Simulation summary

Within DFT-r2SCAN, Co5RhPt2 (I4mm) is found to have a nearest neighbours (Co–Co) of 2.40 Å, a nearest neighbours (Co–Rh) of 2.56 Å and a nearest neighbours (Co–Pt) of 2.59 Å. Within r2SCAN+rVV10, Fr2AuCl4 (P4/mmm) is found to have a nearest neighbours (Au–Cl) of 2.44 Å and a nearest neighbours (Fr–Cl) of 3.58 Å. tetragonal TiFeGe2 (titanium iron germanide) (P4/nmm) was studied in DFT-r2SCAN, where its nearest neighbours (Fe–Ge) equals 2.50 Å, its nearest neighbours (Ge–Ge) equals 2.57 Å and its nearest neighbours (Ti–Ge) equals 2.68 Å. Within DFT-r2SCAN, monoclinic K3Tb2YO6 (potassium terbium yttrium oxide) (C2/m) is found to have a nearest neighbours (Y–O) of 2.31 Å, a nearest neighbours (Tb–O) of 2.32 Å and a nearest neighbours (K–O) of 2.79 Å. Within r2SCAN+rVV10, monoclinic Tl2PbNpS4 (thallium lead neptunium sulfide) (P2/m) is found to have a nearest neighbours (Np–S) of 2.66 Å, a nearest neighbours (Pb–S) of 2.93 Å and a nearest neighbours (Tl–S) of 3.12 Å. Within DFT-r2SCAN, orthorhombic Ni-Cu-Ga compound Ni2CuGa (Pmmn) is found to have a nearest neighbours (Ni–Cu) of 2.46 Å and a nearest neighbours (Ni–Ga) of 2.46 Å. Within DFT-r2SCAN, hexagonal La(HSO4)3 (P63) is found to have a nearest neighbours (H–O) of 0.98 Å, a nearest neighbours (S–O) of 1.45 Å and a nearest neighbours (La–O) of 2.49 Å. monoclinic AgAuSe (silver gold selenide) (C2/m) was studied in DFT-r2SCAN, where its nearest neighbours (Au–Se) equals 2.46 Å and its nearest neighbours (Ag–Se) equals 2.69 Å. triclinic CsCaCo2Cl8 (cesium calcium cobalt chloride) (P-1) was studied in r2SCAN+U+rVV10, where its nearest neighbours (Co–Cl) equals 2.20 Å, its nearest neighbours (Ca–Cl) equals 2.72 Å and its nearest neighbours (Cs–Cl) equals 3.61 Å. Within DFT-r2SCAN, orthorhombic Sr-Ag-Ga compound Sr3Ag3Ga8 (Immm) is found to have a nearest neighbours (Ga–Ga) of 2.65 Å, a nearest neighbours (Ag–Ga) of 2.70 Å and a nearest neighbours (Sr–Ga) of 3.19 Å. tetragonal Sr-Au-Zn compound Sr5AuZn2 (I4/mcm) was studied in DFT-r2SCAN, where its nearest neighbours (Zn–Zn) equals 2.43 Å, its nearest neighbours (Sr–Zn) equals 3.23 Å and its nearest neighbours (Sr–Au) equals 3.41 Å. Within DFT-r2SCAN, monoclinic Ag-Au-Zn compound Ag2Au5Zn5 (C2/m) is found to have a nearest neighbours (Au–Zn) of 2.61 Å and a nearest neighbours (Ag–Zn) of 2.73 Å. Within DFT-r2SCAN, NpSeF (P-6m2) is found to have a nearest neighbours (Np–F) of 2.40 Å and a nearest neighbours (Np–Se) of 3.15 Å. monoclinic Nb2Mo4Al3C3 (niobium molybdenum aluminum carbide) (C2/c) was studied in DFT-r2SCAN, where its nearest neighbours (Mo–C) equals 2.10 Å, its nearest neighbours (Nb–C) equals 2.18 Å and its nearest neighbours (Mo–Al) equals 2.76 Å. tetragonal Rh-Au-Zn compound Rh4AuZn5 (P4/mmm) was studied in DFT-r2SCAN, where its nearest neighbours (Rh–Zn) equals 2.55 Å and its nearest neighbours (Au–Zn) equals 2.72 Å. Within r2SCAN+rVV10, Rb2CeBr2Cl4 (I4/mmm) is found to have a nearest neighbours (Ce–Cl) of 2.61 Å, a nearest neighbours (Ce–Br) of 2.77 Å and a nearest neighbours (Rb–Br) of 3.68 Å. monoclinic Ca2AuSi2 (calcium gold silicide) (C2/m) was studied in DFT-r2SCAN, where its nearest neighbours (Si–Si) equals 2.31 Å, its nearest neighbours (Au–Si) equals 2.51 Å, its nearest neighbours (Ca–Si) equals 3.06 Å and its nearest neighbours (Ca–Au) equals 3.11 Å. triclinic Rb2PbIBr6 (P-1) was studied in r2SCAN+rVV10, where its nearest neighbours (I–Br) equals 2.71 Å, its nearest neighbours (Pb–Br) equals 2.79 Å and its nearest neighbours (Rb–Br) equals 3.51 Å. Within DFT-r2SCAN, tetragonal Sr2Ir4GaGe3 (strontium iridium gallium germanide) (P-4m2) is found to have a nearest neighbours (Ir–Ge) of 2.49 Å, a nearest neighbours (Ir–Ga) of 2.52 Å and a nearest neighbours (Sr–Ir) of 3.26 Å. Within r2SCAN+rVV10, rhombohedral NpIClF (R3m) is found to have a nearest neighbours (Np–F) of 2.41 Å, a nearest neighbours (Np–Cl) of 2.94 Å and a nearest neighbours (I–F) of 3.28 Å. Within DFT-r2SCAN, tetragonal Pd-Cu-Al compound Pd9CuAl2 (P4/mmm) is found to have a nearest neighbours (Pd–Al) of 2.71 Å, a nearest neighbours (Pd–Pd) of 2.72 Å and a nearest neighbours (Pd–Cu) of 2.73 Å. Within DFT-r2SCAN, orthorhombic Sc-Ti-Co compound Sc2TiCo2 (Immm) is found to have a nearest neighbours (Co–Co) of 2.29 Å, a nearest neighbours (Ti–Co) of 2.39 Å and a nearest neighbours (Sc–Co) of 2.77 Å. Within r2SCAN+U, Tm2CuB4O10 (P21/c) is found to have a nearest neighbours (B–O) of 1.41 Å, a nearest neighbours (Cu–O) of 1.93 Å and a nearest neighbours (Tm–O) of 2.17 Å. K2BiPuSe4 (P2/m) was studied in r2SCAN+rVV10, where its nearest neighbours (Pu–Se) equals 2.93 Å, its nearest neighbours (Bi–Se) equals 2.96 Å and its nearest neighbours (K–Se) equals 3.27 Å. Within r2SCAN+rVV10, monoclinic C5H18Cl3N5O3RuS (P21) is found to have a nearest neighbours (O–H) of 0.97 Å, a nearest neighbours (N–H) of 1.02 Å, a nearest neighbours (C–H) of 1.08 Å, a nearest neighbours (C–N) of 1.34 Å, a nearest neighbours (C–C) of 1.38 Å and a nearest neighbours (O–S) of 1.46 Å. Within DFT-r2SCAN, Rb3Ag2PdF9 (P-3m1) is found to have a nearest neighbours (Pd–F) of 2.03 Å, a nearest neighbours (Ag–F) of 2.22 Å and a nearest neighbours (Rb–F) of 2.95 Å. Within DFT-r2SCAN, tetragonal Zr-Mo-Rh compound Zr6MoRh (I4/mmm) is found to have a nearest neighbours (Zr–Mo) of 2.85 Å, a nearest neighbours (Zr–Rh) of 2.85 Å and a nearest neighbours (Zr–Zr) of 3.09 Å. Within r2SCAN+rVV10, CsNaIn2Bi2 (P-3m1) is found to have a nearest neighbours (In–Bi) of 3.06 Å, a nearest neighbours (Na–In) of 3.32 Å and a nearest neighbours (Cs–Bi) of 3.94 Å. trigonal AgSnNb2S4 (silver tin niobium sulfide) (P-3m1) was studied in DFT-r2SCAN, where its nearest neighbours (Ag–S) equals 2.39 Å, its nearest neighbours (Nb–S) equals 2.48 Å and its nearest neighbours (Sn–S) equals 2.81 Å. hexagonal gadolinium chloride (P63/m) was studied in DFT-r2SCAN, where its nearest neighbours (Gd–Cl) equals 2.82 Å. Cs5P5Se12 (P-4) was studied in r2SCAN+rVV10, where its nearest neighbours (P–Se) equals 2.13 Å and its nearest neighbours (Cs–Se) equals 3.62 Å. tetragonal Zn-Ga compound ZnGa3 (P4/mmm) was studied in DFT-r2SCAN, where its nearest neighbours (Ga–Ga) equals 2.61 Å and its nearest neighbours (Zn–Zn) equals 2.61 Å.